| formula | system | method | remark | result |
|---|---|---|---|---|
| bare Mo(110) | ordered monolayer of the alcohol C4H10O (R-OH → RO* + ½ H2, R = butyl), 3.58 molecules per nm², 1 per cell | rev-vdW-DF2 | this kind of calculation missed its lab check; such changes were mostly too negative | ΔΦ -1.68 eV |
| pristine (111) facet of Ir | ordered monolayer of the alkyne C6H10 (R-C≡CH → RCC* + ½ H2, R = butyl), areal density 3.93 nm⁻², 1-molecule supercell | BEEF-vdW on rev-vdW-DF2 geometries | this kind of calculation missed its lab check; such changes were mostly too negative | ΔΦ -1.75 eV |
| bare RuAl(110) | ordered monolayer of the thiol C8H18S (R-SH → RS* + ½ H2, R = octyl), 5.32 molecules per nm², 2 per cell | optB88-vdW on rev-vdW-DF2 geometries | this kind of calculation missed its lab check; r2SCAN+rVV10's magnetism here may be an artefact; such changes were mostly too negative; noisy by about 0.05 eV | ΔΦ -1.37 eV |
| uncoated hexagonal La2O3 (0001) | ordered monolayer of the thiol C8H18S (R-SH → RS* + H*, R = octyl, H* on a surface anion), areal density 2.99 nm⁻², 2-molecule supercell | rev-vdW-DF2 | this kind of calculation missed its lab check; such changes were mostly too negative; includes a rearrangement of the surface | ΔΦ (vacuum level shift, no band bending) -0.41 eV |
| bare Ru(10-10) | ordered monolayer of the thiol C12H26S (R-SH → RS* + ½ H2, R = dodecyl), 3.49 molecules per nm², 2 per cell | BEEF-vdW on rev-vdW-DF2 geometries | this kind of calculation missed its lab check; such changes were mostly too negative | ΔΦ -1.26 eV |
| bare TiN(100) | ordered monolayer of the carboxylic acid C8H8O2 (R-COOH → RCOO* + ½ H2, R = benzyl), 4.48 molecules per nm², 2 per cell | rev-vdW-DF2 | this kind of calculation missed its lab check; such changes were mostly too negative | ΔΦ 0.27 eV |
| uncoated rutile-phase TiO2(110) | ordered monolayer of the thiol C11H22S (R-SH → RS* + H*, R = undec-10-enyl, H* on a surface anion), areal density 3.49 nm⁻², 2-molecule supercell | r2SCAN+rVV10 on rev-vdW-DF2 geometries | this kind of calculation missed its lab check; sensitive to the slab's thickness; such changes were mostly too negative; protons moved, so the layer isn't quite the equation's product | ΔΦ (vacuum level shift, no band bending) -1.00 eV |
| uncoated MgO(100) substrate | ordered monolayer of the thiol C10H5F17S (R-SH → RS* + H*, R = 1H,1H,2H,2H-perfluorodecyl, H* on a surface anion), areal density 2.84 nm⁻², 1-molecule supercell | optB88-vdW on rev-vdW-DF2 geometries | this kind of calculation missed its lab check; such changes were mostly too negative; protons moved, so the layer isn't quite the equation's product | ΔΦ (vacuum level shift, no band bending) -0.18 eV |
| 4H-polytype SiC(0001) with every topmost Si atom bearing one OH | ordered monolayer of the silanetriol C12H25F3O3Si (O-H* + R-Si(OH)3 → O-Si(OH)2R* + H2O, R = 12,12,12-trifluorododecyl), areal density 4.07 nm⁻², 1-molecule supercell | BEEF-vdW on rev-vdW-DF2 geometries | this kind of calculation missed its lab check; on the hexagonally stacked one of this polytype's two terraces; such changes were mostly too negative; the silanes aren't cross-linked; the uncoated slab has two close forms, which differ in work function | ΔΦ (vacuum level shift, no band bending) 2.44 eV |
| pristine (111) facet of Au | ordered monolayer of the phosphonic acid C11H26NO3P (R-PO(OH)2 → RPO3H* + ½ H2, R = 11-aminoundecyl), areal density 3.43 nm⁻², 1-molecule supercell | BEEF-vdW on rev-vdW-DF2 geometries | this kind of calculation missed its lab check; such changes were mostly too negative; without the herringbone reconstruction | ΔΦ -0.94 eV |
| clean wurtzite ZnO(10-10) | ordered monolayer of the carboxylic acid C12H24O2 (R-COOH → RCOO* + H*, R = undecyl, H* on a surface anion), areal density 2.98 nm⁻², 1-molecule supercell | BEEF-vdW on rev-vdW-DF2 geometries | this kind of calculation missed its lab check; such changes were mostly too negative | ΔΦ (vacuum level shift, no band bending) -0.61 eV |
| bare GaN(10-10) | ordered monolayer of the carboxylic acid C9H18O2 (R-COOH → RCOO* + H*, R = octyl, H* on a surface anion), 3.04 molecules per nm², 1 per cell | rev-vdW-DF2 | this kind of calculation missed its lab check; such changes were mostly too negative | ΔΦ (vacuum level shift, no band bending) -1.27 eV |
| pristine (111) facet of Pt | ordered monolayer of the phosphonic acid C6H7O3P (R-PO(OH)2 → RPO3H* + ½ H2, R = phenyl), areal density 4.28 nm⁻², 2-molecule supercell | optB88-vdW on rev-vdW-DF2 geometries | this kind of calculation missed its lab check; such changes were mostly too negative; noisy by about 0.05 eV | ΔΦ -2.14 eV |
| uncoated ZrN(100) substrate | ordered monolayer of the phosphonic acid C4H11O3P (R-PO(OH)2 → RPO3H* + ½ H2, R = butyl), areal density 3.82 nm⁻², 2-molecule supercell | optB88-vdW on rev-vdW-DF2 geometries | this kind of calculation missed its lab check; such changes were mostly too negative; noisy by about 0.05 eV | ΔΦ 0.23 eV |
| bare Ag(111) | ordered monolayer of the phosphonic acid C12H27O3P (R-PO(OH)2 → RPO3* + H2, R = dodecyl), 3.97 molecules per nm², 2 per cell | BEEF-vdW on rev-vdW-DF2 geometries | this kind of calculation missed its lab check; such changes were mostly too negative | ΔΦ 0.81 eV |
| adsorbate-free α-Al2O3(1-102) | ordered monolayer of the carboxylic acid C13H26O2 (R-COOH → RCOO* + H*, R = dodecyl, H* on a surface anion), areal density 4.11 nm⁻², 1-molecule supercell | rev-vdW-DF2 | this kind of calculation missed its lab check; such changes were mostly too negative | ΔΦ (vacuum level shift, no band bending) -1.42 eV |
| pristine (111) facet of Ni | ordered monolayer of the phosphonic acid C6H7O3P (R-PO(OH)2 → RPO3* + H2, R = phenyl), areal density 3.21 nm⁻², 1-molecule supercell | BEEF-vdW on rev-vdW-DF2 geometries | this kind of calculation missed its lab check; such changes were mostly too negative | ΔΦ -1.05 eV |
| pristine m-ZrO2(-111) | ordered monolayer of the thiol C6HF5S (R-SH → RS* + H*, R = pentafluorophenyl, H* on a surface anion), areal density 3.38 nm⁻², 3-molecule supercell | rev-vdW-DF2 | this kind of calculation missed its lab check; such changes were mostly too negative | ΔΦ (vacuum level shift, no band bending) 0.93 eV |
| bare rutile GeO2(110) | ordered monolayer of C6H6O (R-OH → RO* + H*, R = phenyl, H* on a surface anion), 3.74 molecules per nm², 2 per cell | BEEF-vdW on rev-vdW-DF2 geometries | this kind of calculation missed its lab check; sensitive to the slab's thickness; such changes were mostly too negative | ΔΦ (vacuum level shift, no band bending) -1.28 eV |
| bare AlN(10-10) | ordered monolayer of the thiol C4H10S (R-SH → RS* + H*, R = butyl, H* on a surface anion), 3.24 molecules per nm², 1 per cell | r2SCAN+rVV10 on rev-vdW-DF2 geometries | this kind of calculation missed its lab check; such changes were mostly too negative | ΔΦ (vacuum level shift, no band bending) -0.90 eV |
| bare Al(111) | ordered monolayer of the phosphonic acid C11H25O4P (R-PO(OH)2 → RPO3H* + ½ H2, R = 11-hydroxyundecyl), 4.84 molecules per nm², 1 per cell | optB88-vdW on rev-vdW-DF2 geometries | this kind of calculation missed its lab check; such changes were mostly too negative; noisy by about 0.05 eV; a thicker slab binds a little more weakly; its size may be too small, as electrons can leak through the layer | ΔΦ -2.49 eV |
| pristine (110) facet of Cu | ordered monolayer of the phosphonic acid C12H27O3P (R-PO(OH)2 → RPO3H* + ½ H2, R = dodecyl), areal density 3.19 nm⁻², 2-molecule supercell | r2SCAN+rVV10 on rev-vdW-DF2 geometries | this kind of calculation missed its lab check; such changes were mostly too negative; a thicker slab binds a little more weakly | ΔΦ -1.12 eV |
| uncoated rutile-phase SnO2(110) | ordered monolayer of the amine C18H39N (R-NH2 → RNH2*, R = octadecyl), areal density 3.11 nm⁻², 2-molecule supercell | rev-vdW-DF2 | this kind of calculation missed its lab check; sensitive to the slab's thickness; such changes were mostly too negative | ΔΦ (vacuum level shift, no band bending) -2.42 eV |
| bare Co(0001) | ordered monolayer of the phosphonic acid C18H39O3P (R-PO(OH)2 → RPO3H* + ½ H2, R = octadecyl), 3.81 molecules per nm², 1 per cell | BEEF-vdW on rev-vdW-DF2 geometries | this kind of calculation missed its lab check; such changes were mostly too negative | ΔΦ -1.34 eV |